DFT results

r²SCAN gives Fr<sub>4</sub>NaAg<sub>3</sub>S<sub>4</sub> in C2/m (under 2 GPa pressure) a longest distance from Fr to its first shell of neighbours of 3.999 Å and a change in volume of -9.436 %.